Calculated properties

## amorphous SiO2 bearing 4.1 OH groups per square nanometer, C atom (in a molecule with no bond to the surface; bonded to 3 H and Si; one of 2 alike) of intact adsorbed SiMe2(NMe2)2, coverage 0.69 × 10¹⁴ cm⁻²
HSE06 ΔSCF on r2SCAN+rVV10 geometries results
remark: not checked against measurements; one small patch, and a learned potential made the glass; the surface is metastable, as it has a lower form
core-level C 1s binding-energy shift (relative to C bonded to 3 H and Si in gaseous SiMe2(NMe2)2): 0.73 eV